Within DD-PBE0 on HSE06 geometries, a complex of a fluorine interstitial defect and zinc at a substitutional site in diamond cubic silicon (charge +1, spin 1, about Cs symmetry, nucleus: Si with 4 Si at 2.34 to 2.36 Å, 5.76 Å from the atom with the most spin) (remark: the ground state is unsure; not fully relaxed; sensitive to the k-mesh) is found to have a N↑ − N↓ in the atom's Voronoi cell of 0.014 electrons.
Within PBEsol on HSE06 geometries, a substitutional chromium impurity at the silicon site in 4H-silicon carbide (4H polytype, charge -2, spin 2, on the quasi-cubic site of Si, about C3v symmetry, nucleus: Cr with 4 C at 2.05 to 2.07 Å, part of the defect and with the most spin) is found to have a N↑ − N↓ in the atom's Voronoi cell of 3.013 electrons.
A copper interstitial defect in monoclinic hafnium oxide (P2<sub>1</sub>/c) (charge +2, spin 1/2, about Ci symmetry, nucleus: Hf with 7 O at 2.02 to 2.29 Å, 3.29 Å from the atom with the most spin, mean of 2 alike) was studied in r²SCAN on HSE06 geometries, where its N↑ − N↓ in the atom's Voronoi cell equals 0.001 electrons.
Within hybrid DFT (HSE06), a substitutional arsenic impurity at the nitrogen site in beta-silicon nitride (P6<sub>3</sub>/m) (charge -1, spin 1/2, on the N site with 3 Si at a mean 1.74 Å, about C1 symmetry, nucleus: Si with 3 N at 1.75 to 1.77 Å, 1 As at 2.25 Å and 1 Si at 2.44 Å, with the most spin) (remark: this charge is never the stable one) is found to have a N↑ − N↓ in the atom's Voronoi cell of 0.331 electrons, a local s-channel spin population (PAW-sphere projection) of 0.033 electrons, a spin-up minus spin-down p occupation in the atom's PAW sphere of 0.089 electrons and a d-projected spin magnetization within the atom's PAW sphere of 0.044 electrons.